DFT results

According to r2SCAN on r2SCAN+rVV10 geometries, a free-standing (101) slab of polar orthorhombic (Pca21) HfO<sub>2</sub> with 4 cation layers (polar c axis, 1 O²⁻ moved from the negative face to the positive face per 1×2 surface supercell of 73 Å²) (remark: not checked against measurements; it may have no barrier to the lower form; only metastable) has a surface energy (mean of both faces) of 1.87 J/m2, an energy relative to the bulk monoclinic (P21/c) phase of 1121.3 meV per cation, an energy change from the bare film (per pair of charges put on the faces, negative if favorable) of -0.731 eV and a vacuum level at the polarization's positive face minus that at its negative face of -0.02 eV.
According to a mean-field microkinetic model on RPBE//rev-vdW-DF2 (worse than guessing on published processes), thermal ALD of Rh on Rh(111) from RhCl3, then HI, then H2 (doses: 10 Pa for 2 s then 100 Pa for 10 s then 100 Pa for 10 s, with 5 s purges) (remark: this model missed its lab check; self-limited growth) has a net Rh growth per cycle (100 °C) of 1.4 atoms/nm².
At the r2SCAN+rVV10 level, wurtzite GaN alloyed with Zn and Hf at 8.33% and 8.33% of the cation sites, respectively ((0001) film, 0% biaxial strain, one Ga<sub>40</sub>Zn<sub>4</sub>Hf<sub>4</sub>N<sub>48</sub> SQS) shows an effective coordination number of N of 4.0 and a mean bond length of N of 1.961 Å.
According to r2SCAN+rVV10, InMe3 adsorbed on a free monolayer of h-BN (molecularly adsorbed at 0.74 per nm²) has a net Bader charge on the adsorbate of -0.02 e and a vacuum level shift on adsorption of 0.19 eV.
At the B2GP-PLYP-D3(BJ)//ωB97X-D3(BJ) level, the gas-phase dissociative electron attachment e⁻ + C2F5CH2OH → CF3CF2CH2⁻ (much stretched) + OH (parent molecule: 2,2,3,3,3-pentafluoro-1-propanol) (remark: not checked against measurements) shows a thermochemical threshold energy at 0 K of 2.15 eV.
At the r2SCAN+rVV10 on rescaled r2SCAN geometries level, F trapped at a vacancy of Al in AlNi<sub>3</sub> [Pm-3m] (remark: not checked against measurements; run without spin, though r2SCAN would give the crystal moments) shows a log10 of the vacancies per host atom needed to trap half of the F (100 °C) of -36.4, a log10 of the vacancies per host atom needed to trap half of the F (400 °C) of -21.3 and a log10 of the vacancies per host atom needed to trap half of the F (800 °C) of -14.2.
According to HISS, O-vacancy defect near the interface between HfO<sub>2</sub> and Si(001) (5.2 Å into the amorphous HfO2 from interface 2, the lower (001) face of Si against HfO2, at a site bonded to 3 Hf, Fermi level at the VBM of Si, against O2 molecules) (remark: one site in one model; not checked against measurements) has a formation energy (charge +1) of 5.75 eV and a formation energy (charge 0) of 7.09 eV.
At the r2SCAN meta-GGA level, a 3C-SiC crystal (F-43m) with 1.5×10²¹ bismuth atoms per cubic centimeter incorporated on 3.12% of its carbon sites (periodically repeated neutral dopants, lattice constants fixed at the undoped r2SCAN values) (remark: not checked against measurements) shows a change from spin-orbit coupling in the Fermi level's depth in the band (undoped host with as many electrons in rigid bands) of 0.000 eV.
At the r2SCAN meta-GGA level, interstitial O<sub>2</sub> in a-InGaZnO with In:Ga:Zn = 2:1:1 (charge 0, as a triplet O2 molecule, with O bonded to no metal, and O bonded to Zn at 2.49 Å) (remark: a learned potential made the glass) shows a O-O bond length of 1.217 Å, a highest harmonic wavenumber of the defect's atoms, with the host held of 1496 cm-1 and a mean Bader charge of that O of -0.08 e.
According to PBEsol ΔSCF on r2SCAN+rVV10 geometries, a surface O atom (bonded to 2 La, and to Hf of the adsorbate; 0.2 Å below the adsorbate-free surface's top heavy atom; one of 2 alike) beside the adsorbed product of the step O-H* + O-Hf(NEtMe)3* → (O)2Hf(NEtMe)2* + HNEtMe (earlier: Hf(NEtMe)4 binds at O-H and loses NEtMe as HNEtMe) on hydroxylated hexagonal La<sub>2</sub>O<sub>3</sub>(0001) (10.0 OH/nm²) (adsorbed at an areal density of 0.83/nm²) (remark: its lab check passed, but had no case like this; one of several forms of this termination; the surface is metastable, as it has a lower form; the substrate's O line converged slowly; the product may have lower forms; a little less sure, as it converged slowly) has a core-level O 1s binding-energy shift (relative to the substrate's own line) of 0.35 eV.
According to RPA+rSE@PBEsol//r2SCAN+rVV10, acetic acid adsorbed on amorphous Si3N4 with 4.3 NH2 and 4.3 NH per nm² (coverage 0.86 per nm², intact) (remark: not checked against measurements; one small patch, and a learned potential made the glass; the surface is metastable, as it has a lower form) has an adsorption energy (negative if bound) of -0.94 eV.
According to rev-vdW-DF2, Al/Rh-terminated RhAl(110) with one outermost Al atom replaced by B has a height of B above the clean surface's top atoms of -0.60 Å, a displacement of B from the lattice site of 0.80 Å, a distance from B to the nearest Rh of 2.12 Å, a distance from B to the nearest Al of 2.35 Å, a Bader charge of B of -0.03 e and a largest displacement of a host atom of 0.11 Å.
At the ωB97M(2)//PBE0-D3(BJ) level, the gas-phase reaction GaPh3 → GaPh2 + Ph (remark: not checked against measurements) shows a bond dissociation enthalpy at 298 K of 379.3 kJ/mol.
At the B2GP-PLYP-D3(BJ)//ωB97X-D3(BJ) level, gaseous GaMeI2 (name: diiodo(methyl)gallium) (remark: not checked against measurements) shows an adiabatic ionization energy of 8.92 eV and an adiabatic electron affinity of 1.38 eV.
According to PBEsol on HSE06 geometries, a missing Sn atom (V<sub>Sn</sub>) in rutile O<sub>2</sub>Sn (charge -2, spin 1, about Ci symmetry, nucleus: Sn with 6 O at 2.02 to 2.08 Å, 2.07 Å from the atom with the most spin, mean of 2 alike) (remark: this charge is never the stable one; the isotropic part lacks core polarization) has an isotropic ¹¹⁹Sn hyperfine coupling a of 125 MHz and an axial ¹¹⁹Sn hyperfine coupling b (A∥ = a + 2b) of 1.99 MHz.
At the r2SCAN+rVV10 level, monoclinic HfO<sub>2</sub>, space group P21/c, doped with scandium (18.8% of cation sites) and containing 4.69% compensating oxygen vacancies (0 GPa, Hf<sub>26</sub>Sc<sub>6</sub>O<sub>61</sub> quasirandom supercell, single configuration) shows a density of 8.931 g/cm³ and an effective polar phonon frequency of 350 cm-1.
At the r2SCAN+rVV10//rev-vdW-DF2 level, AlF adsorbed on Al/Ni-terminated NiAl(110) (remark: the same calculation in rev-vdW-DF2 missed its lab check) shows an adsorption energy (negative if bound) of -2.72 eV and a formation energy (against Al(s), HF(g) and H2(g)) of -2.26 eV.
At the PBE0-D3(BJ) level, the gas-phase reaction Sn(Me-amd)2 + H2O → Sn(OH)(Me-amd) + HMe-amd (Me-amd: N,N'-dimethylacetamidinato) shows a magnitude of the transition state's imaginary frequency of 465 cm-1, a O-H distance in the transition state (breaking bond) of 1.140 Å, a Sn-N distance in the transition state (breaking bond) of 3.184 Å, a N-H distance in the transition state (forming bond) of 1.348 Å and a Sn-O distance in the transition state (forming bond) of 2.362 Å.
At the r2SCAN meta-GGA level, a C vacancy near the interface of SiO2 on 4H-SiC(11-20) (6.8 Å into the 4H-SiC from interface 2, at a site bonded to 4 Si) (remark: one site in one model; the same calculation in HSE06 missed its lab check) shows a transition level above valence band of 4H-SiC (+2/+1) of 1.14 eV, a transition level above valence band of 4H-SiC (+1/0) of 1.34 eV and a transition level above valence band of 4H-SiC (0/-2) of 2.35 eV.
At the ωB97M-V/SMD//B3LYP-D4 level, Si–N bond cleavage in SiH<sub>3</sub>–NHSiH<sub>3</sub> (cluster model of H-rich nitride or polysilazane) by H<sub>3</sub>PO<sub>4</sub> in aqueous solution (reactants plus 3 explicit H2O, etchant conc. 1 M, direct non-adduct route) (remark: this method missed its lab check; the change with temperature is unreliable; ωB97M-V's Si-N barriers are far below those from measured etch rates) shows a Gibbs energy barrier at 80 °C (largest rise from the reactants or any minimum reached first) of 66.3 kJ/mol, a log10 of the Eyring rate per bond in s⁻¹ (80 °C, 1 mol/L of etchant) of 3.1, a Gibbs energy barrier at 160 °C (largest rise from the reactants or any minimum reached first) of 82.5 kJ/mol and a log10 of the Eyring rate per bond in s⁻¹ (160 °C, 1 mol/L of etchant) of 3.0.
According to DFT-LDA, the Ruddlesden–Popper (RP) compound Ca<sub>3</sub>Ti<sub>2</sub>O<sub>7</sub> ((001) film at 0% biaxial strain, space group Cmc21, the ideal Ruddlesden-Popper cell's axes a ≤ b) (remark: the same calculation in r2SCAN+rVV10 missed its lab check; the cell is polar, so this may be a frozen ferroelectric's response; r2SCAN+rVV10 missed a lab check of how strain shifts anatase's soft mode) has a soft-mode frequency along a of 133 cm-1, a soft-mode frequency along b of 133 cm-1, a soft-mode frequency along c of 222 cm-1, a soft-mode share of the ionic permittivity along a of 0.18, a soft-mode share of the ionic permittivity along b of 0.18 and a soft-mode share of the ionic permittivity along c of 0.27.
At the HSE06 on r2SCAN geometries level, P63mc ZnO containing 2.6×10²¹ cm⁻³ of S_O substitutional defects (6.25% of O sites) (neutral dopants arranged periodically, fixed undoped r2SCAN cell, without spin-orbit interaction) (remark: not checked against measurements; the valence band edge is ill-defined) shows a theoretical mean energy of the S p level in the gap (above the valence band edge) of 0.34 eV, a theoretical bottom of the S p level in the gap (above the valence band edge) of 0.28 eV, a theoretical top of the S p level in the gap (above the valence band edge) of 0.51 eV, a filling of the S p level in the gap of 100 % and a share on S of the S p level in the gap of 30 %.
According to PBEsol on r2SCAN geometries, the coherent twin boundary on (111) in Ag [Fm-3m] (biaxially stretched by 2% in the plane) (remark: not checked against measurements) has a fault energy of 16.0 mJ/m².
According to G₀W₀@r2SCAN + r2SCAN relaxation energies, P on the Y site (P<sub>Y</sub>) in cubic O<sub>3</sub>Y<sub>2</sub> [Ia-3] (substitutional on Wyckoff letter d (multiplicity 24), surrounded by 6 oxygen atoms averaging 2.28 Å away) (remark: the host's gap may be too narrow; not converged with the cell's size; not checked against measurements) has a transition level above valence band (+2/0) of 4.00 eV.
At the r2SCAN+rVV10 level, the reaction Zr* + 4 F* + HCl(g) → ZrF3Cl(g) + HF(g) at the added Zr atom (originally bonded to 6 F) on β-ZrF<sub>4</sub>(100) with one ZrF<sub>4</sub> adunit (cell area 1.54 nm²) (remark: this method missed its lab check on which materials etch) shows an overall reaction energy per atom removed of 2.23 eV.
At the r2SCAN-D4/SMD//B3LYP-D4 level, the aqueous cleavage of the Si-O bond of SiF3-OSO2OH (a cluster model of SiO2 in sulfuric acid) by water (helped by H3PO4) (associative pathway, 3 additional explicit waters, etchant concentration 1 mol/L) (remark: this method missed its lab check; in ωB97M-V/SMD it lies below a neighboring minimum, so is no barrier from that side) shows a Gibbs energy of the third transition state relative to the separated reactants (H transfer, 25 °C) of -60.9 kJ/mol.
According to r2SCAN with half a core hole, an O atom (neighbours Zn at 1.93 Å (which has 4 O), In at 2.08 Å (5 O), Zn at 2.12 Å (4 O), In at 2.24 Å (6 O); 2.93 Å from the defect) at an O vacancy (charge +2; the missing O was bonded to 1 In and 3 Zn; nearest metals Zn at 2.3 Å, Zn at 2.3 Å, Zn at 2.5 Å, In at 2.5 Å and Zn at 3.0 Å) in amorphous InZnO_x (In/Zn = 1/1) (broadened by 1 eV, energy scale aligned to the experimental peak of ZnO) (remark: not checked against measurements; a learned potential made the glass) has a peak cross-section of the O K-edge absorption (1st of 3 peaks) of 1.00 Mb, a peak cross-section of the O K-edge absorption (2nd of 3 peaks) of 0.80 Mb and a peak cross-section of the O K-edge absorption (3rd of 3 peaks) of 0.65 Mb.
According to ωB97M-V/C-PCM//B3LYP-D4, the reaction of HBr with the aluminum silicate model compound Al(OH)<sub>2</sub>(H<sub>2</sub>O)-OSi(OH)<sub>3</sub> to break the Al–O bond under aqueous conditions (reactants plus 3 explicit H2O, preformed etchant complex conc. 1 M, incoming group attaches to the metal first) (remark: this method missed its lab check; the metal has fewer neighbors than in many solids, so may react far more easily than its film; the metal may hold too few waters; ωB97M-V's barriers on metals are below measured ones; forms with a further bridge, which can be much lower, were left out) has a Gibbs energy barrier at 25 °C (largest rise from the reactants or any minimum reached first) of 50.7 kJ/mol and a log10 of the Eyring rate per bond in s⁻¹ (25 °C, 1 mol/L of preassociated etchant) of 3.9.
At the r2SCAN ΔSCF level, a pair made of Ga at a substitutional site and a Na interstitial (Ga<sub>Si</sub>–Na<sub>i</sub>) in diamond cubic Si (charge 0, atom: Ga with 4 Si at 2.33 to 2.48 Å and 1 Na at 2.50 Å, part of the defect) (remark: such values missed their lab check, which had only other elements; one k-point can split like atoms by about 0.3 eV) shows a core-level Ga 2p binding-energy shift (relative to Ga on Si's site at charge -1) of 0.57 eV, an initial-state part of the Ga 2p shift (relative to Ga on Si's site at charge -1) of 0.55 eV and a final-state (screening) part of the Ga 2p shift (relative to Ga on Si's site at charge -1) of 0.02 eV.
According to PBEsol at r2SCAN's lattice, a pair made of C on the Si site and a Na interstitial (C<sub>Si</sub>–Na<sub>i</sub>) in quartz (O<sub>2</sub>Si) [P3<sub>2</sub>21] (C1 geometry, q = +1) has a mean distance from C to 3 O neighbours (for the defect's C) of 1.384 Å.
According to HSE06 on r2SCAN geometries, an H atom (neighbours Ga at 1.61 Å (which has 3 O), Ga at 2.00 Å (5 O); nearest O at 2.53 and 2.54 Å) at an O vacancy holding one H (charge 0; as H on metal; the missing O was bonded to 3 Ga; nearest metals Ga at 1.8 Å, In at 2.0 Å, Ga at 2.7 Å, Ga at 3.3 Å and Ga at 3.4 Å) in amorphous InGaO_x (In/Ga = 1/1) (remark: a learned potential made the glass; this form is never the stable one in HSE06) has a net s spin on the atom (in its PAW sphere) of 0.008 electrons.
At the r2SCAN+rVV10 level, BMe3 adsorbed on Ir(111), with a quarter layer of O in fcc hollows (2×2) (molecularly adsorbed at 0.98 per nm²) shows a net Bader charge on the adsorbate of 0.08 e and a work function change on adsorption of 0.19 eV.